compound & space group & functional & result & observed \\
\hline
tetragonal NaCoP & P4/nmm & r2SCAN meta-GGA & density 3.97 g/cm³; energy above competing phases -1 meV/atom; cohesive energy 3.56 eV/atom; states at Fermi level 0.42 per eV per atom & - \\
tetragonal Sr2NiWO6 & - & r2SCAN meta-GGA & density 6.99 g/cm³; energy above competing phases -35 meV/atom & Sr2NiWO6 (tetragonal double perovskite, I4/m): density 6.97 g/cm³ (powder, nanostructure, 292 K, X-ray density, nanocrystalline, 49 nm crystallites, XRD Rietveld refinement) \\